Computed values

single In adatom at an A step (with a square microfacet) of Ru(0001) / DFT (PBEsol) (remark: the same calculation in r2SCAN+rVV10 missed its lab check on barriers) / hopping activation energy on the upper side of the step, on the terrace 0.091 eV / hop barrier for an adatom attached at the step's foot, moving along the step 0.402 eV / step-descent barrier by hopping, from the upper step edge 0.159 eV / Schwoebel barrier for hopping over the step edge (descent saddle less terrace saddle) 0.273 eV
unsupported 7-cation-layer slab model of the (0001) surface of α-Al2O3 (corundum, R-3c), Miller-indexed on a 4.8 × 4.8 × 13.0 Å cell, 2×2 surface supercell, no adsorbates, 1 In replacing Al per 78 Å² cell in the first subsurface cation layer / r2SCAN on r2SCAN+rVV10 geometries (remark: the same calculation in r2SCAN+rVV10 missed its lab check) / segregation energy of In from the film's middle, negative if favorable -0.201 eV per In
single Cl adatom on the W(211) surface / DFT (PBEsol) (remark: the same calculation in r2SCAN+rVV10 missed its lab check on barriers) / hopping diffusion barrier E_hop along the lowest-barrier direction 0.497 eV / ΔE_hop, second easiest direction 0.925 eV
RuAl(110) with 1.0 F per nm² on its terrace, etch step *RuF2 + *F → RuF3(g) (the Ru is an adatom, and takes F from the terrace), 1.00 nm² cell / r2SCAN+rVV10 (remark: not checked against measurements; a structure isn't fully relaxed; r2SCAN+rVV10's magnetism here may be an artefact; the open-shell product is less sure) / reaction energy to the separated products 5.40 eV / desorption energy of the gaseous reaction product 4.58 eV / product desorption energy, starting from its lowest-energy adsorption mode found 5.19 eV